Computed values

[r2SCAN+rVV10] β-Si3N4(0001) with 6.0 F and 6.0 NH per nm², etch step (*N)2SiF2 + H2O(g) → (*N)SiF2(OH) + *NH (H2O breaking the Si-N back bond; once the site has reacted with 1 HF; the site also has a dative bond to *NH2), 1.50 nm² cell (remark: other bonds change too): new Si-O bond length in the product = 1.60 Å, new N-H bond length in the product = 1.02 Å
[r2SCAN+rVV10] α-cristobalite SiO2(101) with 4.9 single silanols per nm², reaction O-SiH2(OH)* + H2O → O-SiH(OH)2* + H2 (co-reactant's ligand exchange; following O-H* + SiH2(NEt2)2 → O-SiH2(NEt2)* + HNEt2 and then O-SiH2(NEt2)* + H2O → O-SiH2(OH)* + HNEt2; the grafted Si is bonded to one O of the surface), 1.63 nm² cell: new Si-O bond length in the product = 1.64 Å, new H-O bond length in the product = 0.98 Å